First-principles data

[OFR2] D022 trinickel aluminide: density of states within about 0.2 eV of the Fermi energy = 1.308 states/eV per atom, mean Fermi speed = 1.807 10⁵ m/s
[DFT (r2SCAN)] cubic dimagnesium silicide, biaxially strained by +3% in the (110) plane: calculated Eg^dir = 1.924 eV [experiment: unstrained Mg2Si (Fm-3m): smallest direct gap = 2.17 eV]
[DFT (r2SCAN)] nickel disilicide (Fm-3m), -2.25% biaxial strain parallel to (110), zero out-of-plane strain: mean nearest-neighbour (NN) spacing = 2.287 Å, min. Ni–1NN distance = 2.287 Å, maximum first-shell bond length around nickel = 2.306 Å
[DFT (r2SCAN)] Mo2Si (I4/mcm): average volume per atom = 14.4 Å³/atom
[hybrid DFT (HSE06)] Nb2WC2 (R3m): average volume per atom = 12.2 Å³/atom
[hybrid DFT (HSE06)] TaNi6Ga (P4/mmm) (remark: doubtful: it includes the strain energy of another functional's geometry): formation energy per atom = -0.32 eV/atom
[DFT (r2SCAN)] In4BAs2PSb2 (Cm), biaxially strained by -1.6% in the (001) plane: maximum first-shell bond length around indium = 2.835 Å, strain perpendicular to the (001) plane = 1.237 %
[DFT-PBEsol] Sr4AlGa3O10 (Fmm2): average electron effective mass = 0.27 m₀
[PBEsol+DMFT] La5YMo2O12 (P1) (remark: not the ground state): maximum dynamically screened moment of a d shell in the paramagnetic state = 2.791 μB, max. d-shell μ_inst = 2.957 μB
[DFT-PBEsol] iron thiogermanate (I-42m): net spin moment = 0.00 μ_B/atom
[DFT-PBEsol] rock-salt CsF (Fm-3m): incompressibility = 26 GPa [experiment: bulk modulus = 23.5 GPa (NaCl structure, 298 K, adiabatic)]
[hybrid DFT (HSE06)] Rb2HgSiSe4 (I-42m): calculated Eg^dir = 2.876 eV